Simulation summary

crystal	symmetry	system	method	remark	result
Co8Fe4AlSi3	Pm-3m	-	GGA-PBEsol	-	density of states within about 0.4 eV of the Fermi level 1.038 states/eV per atom; spin polarisation near the Fermi level -65.44 %; largest spin moment on one atom 2.717 μB
Nb2Ta2S5Se3	P3m1, No. 156	at 3 GPa	SG4	-	density of states within about 0.4 eV of the Fermi level 0.490 states/eV per atom
Ti6C3N2	C2/m, No. 12	-3% biaxial strain in the (010) plane	r²SCAN	-	density of states within about 0.4 eV of the Fermi level 0.332 states/eV per atom; energy relative to the unstrained cell 33.17 meV/atom; mean in-plane stress, positive in tension -16.86 GPa
TaNi3	P2_1/m, No. 11	-	vdW-DF	-	density of states within about 0.4 eV of the Fermi level 0.516 states/eV per atom
NbMoSi2C4	P3m1, No. 156	P3m1 order with 10% unlike pairs	GGA-PBEsol	doubtful: the average over energy may be far from the value at the Fermi level itself, and can even change the other way	density of states within about 0.4 eV of the Fermi level 0.390 states/eV per atom
Pt4Ag2InGa	P4/mmm, No. 123	-1% biaxial strain in the (001) plane	GGA-PBEsol	-	density of states within about 0.4 eV of the Fermi level 0.285 states/eV per atom; energy relative to the unstrained cell 2.025 meV/atom; mean in-plane stress, positive in tension -1.827 GPa
Sn3GeSi8	Cm	-2.25% uniaxial strain along [001]	GGA-PBEsol	-	density of states within about 0.4 eV of the Fermi level 0.115 states/eV per atom; energy relative to the unstrained cell 3.510 meV/atom; uniaxial stress, positive in tension -2.023 GPa
MnFePtNi	Pmmm, No. 47	at 3 GPa	BLYP	-	density of states within about 0.4 eV of the Fermi level 0.867 states/eV per atom; largest spin moment on one atom 3.166 μB